{"compound": "Sn₄Se₃S₅", "space_group": "Cm", "system": "silver in an interstitial position", "method": "r2SCAN+rVV10", "relaxation volume of one Ag interstitial [Å3]": 17.4, "change in total magnetization of the cell upon insertion of one Ag atom [μ_B]": 0.00}